DFT results

| crystal | system | method | remark | E_seg at the most stable site vs. the same site type in bulk CoSi₂ (negative if bound) [eV] |
|---|---|---|---|---|
| Ni_Si substitution at the Σ11 (113)[11̄0] STGB in CaF2-type CoSi₂ | 1.07 solute atoms/nm² | PBEsol | not checked against measurements | -1.42 |